DFT results

Formula	Case	Method	Remark	Result
bare W(110) slab	W atom (in F5W; bonded to 5 F, and to 2 W of the surface) of the adsorbed product of the step WF6 → WF5* + F*, coverage 0.88 × 10¹⁴ cm⁻²	PBEsol ΔSCF on r2SCAN+rVV10 geometries	its lab check passed, but had no case like this; the product may have lower forms; less sure for a transition metal in a compound	core-level W 4f7/2 binding energy (from the Fermi level, calibrated to one measured line) 32.70 eV; core-level W 4f7/2 binding-energy shift (relative to the substrate's own line) 1.31 eV
W(110)–monoclinic HfO₂(010)–W(110) junction with O added at an areal density of 5.6 nm⁻²	W atom (bonded to 1 O at 2.04 Å and 10 W at 2.71 to 3.18 Å; bonded to the added O; 4.4 Å into the electrode from the electrode's outer plane) at interstitial O (3.5 Å into the electrode from the electrode's outer plane) in a stack	PBEsol ΔSCF on r2SCAN geometries	atoms' shifts narrowly missed their lab check; one small model of the interface	core-level W 4f7/2 binding energy (from the Fermi level, calibrated to one measured line) 31.34 eV; core-level W 4f binding-energy shift (relative to the mean line inside the electrode without the defect) 0.20 eV; initial-state part of the W 4f shift (relative to the mean line inside the electrode without the defect) 0.29 eV; final-state (screening) part of the W 4f shift (relative to the mean line inside the electrode without the defect) -0.09 eV